Simulation summary

anatase-phase TiO2 with 1 Ti replaced by Zn and 2 O replaced by F in a cell of 16 formula units, lowest arrangement found, stress-free, space group P-4m2 by PBEsol (remark: not checked against measurements) → ω_min of the optical phonons at Γ (48-atom cell, nonanalytic term excluded) 68 cm-1, highest Γ-point optical phonon frequency (48-atom cell, without LO-TO splitting) 868 cm-1
perovskite CaTiO3 with 1 In for Ti and 1 Ta for Ti in 8 formula units, lowest arrangement found, stress-free, space group P1 by PBEsol (remark: not checked against measurements) → ω_min of the optical phonons at Γ (40-atom cell, nonanalytic term excluded) 75 cm-1, highest Γ-point optical phonon frequency (40-atom cell, without LO-TO splitting) 825 cm-1
perovskite SrZrO3:Zn,Nb (1 Zn_Zr + 2 Nb_Zr per 8 f.u.), lowest arrangement found, stress-free, space group P-1 by PBEsol (remark: not checked against measurements) → ω_min of the optical phonons at Γ (40-atom cell, nonanalytic term excluded) 64 cm-1, highest Γ-point optical phonon frequency (40-atom cell, without LO-TO splitting) 794 cm-1
Ruddlesden-Popper-type Ca4Ti3O10, (001) film at +2% biaxial strain, space group Pc by PBEsol (remark: not checked against measurements; the Ruddlesden-Popper cell can't hold tilts that may lower it) → ω_min of the optical phonons at Γ (34-atom cell, nonanalytic term excluded) 63 cm-1, highest Γ-point optical phonon frequency (34-atom cell, without LO-TO splitting) 782 cm-1